Simulation summary

the reaction CH3CH* → CH2CH* + H* on Ru(0001) by optB88-vdW//rev-vdW-DF2 (remark: not checked against measurements) → reaction energy for separately adsorbed reactants and products -0.23 eV
reaction Mo((CH3)3CN)2(N(CH3)2)2* + O* → Mo((CH3)3CN)2(CH3NCH2)(N(CH3)2)* + OH* on Mo(321) by r²SCAN+rVV10//rev-vdW-DF2 (remark: this method puts whole depositions too far uphill) → reaction energy for separately adsorbed reactants and products -0.79 eV